Computed values

Gd3Y5O12 (P1) / r2SCAN / ΔE_f: -3.81 eV/atom